Computed values

| Compound | Symmetry | Case | Functional | Remark | Result | lab value |
|---|---|---|---|---|---|---|
| Pb2HfO4 | Pbam | - | B3LYP | - | formation energy -2.25 eV atom⁻¹ | - |
| Ca6Pd3RhO12 | P-1 | - | r2SCAN meta-GGA | - | atomic volume 12.6 Å³/atom | - |
| V3W6Mo2 | C2/m | - | linear response in r2SCAN | - | λ 0.19 | - |
| CaSnN2 | R-3m | wavelength: 355, thickness: 2000, diameter: 50, bias: 3, gap: HSE06, bands: semilocal, electron mobility: 240, hole mobility: 23, shift: 0.3 | a device simulation on DFT inputs | with an input set by hand | electron drift mobility in the photodiode 240.0 cm2/V·s; photodiode hole mobility μh 23.0 cm2/V·s | - |
| Y4Pt4O13 | Imm2 | - | DD-r2SCANH with spin-orbit coupling | - | computed band-gap energy 1.35 eV | - |
| CsSiCl3 | R3m | - | r2SCAN+rVV10 | - | density ρ 2.85 g/cm^3; E_hull (compound itself excluded from the hull) 182 meV atom⁻¹; energy of cohesion 3.42 eV atom⁻¹ | - |
| Rh3Sn2Bi | P-62m | (10-10) surface | r2SCAN meta-GGA | - | surface energy σ 1.25 J m-2 | - |
| PbMoO4 | I4_1/amd | temperature: 900, bands: hse06, carriers: electrons, doping: 19 | phonons at Γ and the response to a field (r2SCAN) | - | DC dielectric constant specified in the AMSET settings 23.7; polar phonon effective energy ħω_eff 29 meV | - |
| ScHfCo4 | F-43m | non-spin-polarized | r2SCAN meta-GGA | - | formation energy -0.15 eV atom⁻¹ | - |
| LaRh5 | P6/mmm | no spin | r2SCAN meta-GGA | - | formation energy -0.33 eV atom⁻¹ | - |
| MgCrV(PO4)2F2 | P-1 | - | r2SCAN+U | - | bulk modulus 105 GPa | - |
| InN | F-43m | temperature: 300 | Boltzmann equation in PET-MAD, on a structure that the potential relaxed and DFT didn't | - | average κL at room temperature (MLIP, BTE) 112.20 W/m-K; highest principal lattice thermal conductivity at room temperature from the Peierls–Boltzmann equation with a machine-learned force field 112.20 W/m-K; phonon thermal conductivity κph in the direction where it is lowest, from the Boltzmann equation with an ML potential at room temperature 112.20 W/m-K; κph anisotropy ratio (max/min, 300 K, MLFF + BTE) 1.00; direction-averaged LTC in the isotopically pure limit at room temperature (MLP-based phonon BTE) 113.27 W/m-K; mean relative phonon linewidth at room temperature (BTE, machine-learning potential) 0.23 % | InN (wurtzite, P63mc): thermal conductivity 1 W/(cm K) (300 K) |